Calculated properties

| formula | space group | case | functional | remark | result |
|---|---|---|---|---|---|
| orthorhombic ordered Mg₆AgAl₀.₅Ga₀.₅ | Cmmm, No. 65 | under biaxial strain of -0.5% in the (001) plane | PBEsol | - | distance from aluminum to the furthest atom in its first coordination sphere 3.223 angstrom; perpendicular strain ε⊥ along the (001) normal 0.618 % |
| rhombohedral K₃TeO₃F₃ | R3, No. 146 | under biaxial strain of +3% in the (0001) plane | SOGGA11-X | - | calculated lowest direct band-gap energy E_dir 6.691 eV |
| hexagonal CdAuP | P6₃/mmc, No. 194 | - | MACE-MPA-0 (machine-learned potential) | - | cell volume per atom 20.5 Å³/atom |
| tetragonal ScFeGe | I4/mmm, No. 139 | FM | r2SCAN | doubtful: it relaxed to a cell whose proportions differ from the given one's by over 8% | cell volume per atom 16.5 Å³/atom |
| tetragonal Co₄LiIn₃ | P4/mmm, No. 123 | - | PET-OMat-S (machine-learned potential) | without LO-TO splitting | highest Γ-point phonon frequency 470 1/cm |
| triclinic C₂₀H₁₆ | P1̄, No. 2 | pressure: 3 GPa | HSE06+D3 | - | calculated lowest direct band-gap energy E_dir 3.650 eV |
| rhombohedral GdOH | R3̄m, No. 166 | using the AcOH cell parameters | HSE06 | - | calculated band-gap energy 3.92 eV |
| tetragonal ordered BaSrSi₀.₅Ge₀.₅ | P4̄m2, No. 115 | - | LDA | doubtful: the gap is so narrow that the bands may be crossed or inverted | calculated band-gap energy 0.09 eV |